tantalum vanadium nitride TaVN2 (P-6), +1.5% [1-100] uniaxial strain, lateral dimensions fixed by DFT (PBE) => average distance from each atom to its closest neighbor 2.025 Å, minimum first-shell distance around V 1.934 Å, longest V–X distance (X = first-shell neighbor) 2.107 Å